First-principles data

When a substitutional barium impurity at the cesium site in ordered Cs₀.₂₅Rb₀.₇₅H (space group Pm3̄m, cubic) (sublattice concentration 1/4) is calculated with LDA (remark: doubtful: it includes the strain energy of another functional's geometry), the substitution energy is -0.30 eV.